With HSE06 on r2SCAN geometries, we obtain for hexagonal AlN (P63mc) with Tl substituting for 2.78% of the Al atoms (1.3×10²¹ cm⁻³) (periodic array of neutral dopants, at the undoped r2SCAN lattice, no spin-orbit coupling) (remark: not checked against measurements) a mean energy of the Tl s level in the conduction band (above the valence band edge) of 5.38 eV, a bottom of the Tl s level in the conduction band (above the valence band edge) of 5.38 eV, a top of the Tl s level in the conduction band (above the valence band edge) of 5.38 eV, a filling of the Tl s level in the conduction band of 0.0 % and a share on Tl of the Tl s level in the conduction band of 38 %.